Computed values

When monoclinic Ca2V3O8 in C2/m, monoclinic is calculated with r²SCAN+U, the net magnetization is 0.23 Bohr magnetons per atom.
When Ni9IrZn2 in P4/mmm is calculated with DFT-r2SCAN, the net magnetization is 0.46 Bohr magnetons per atom.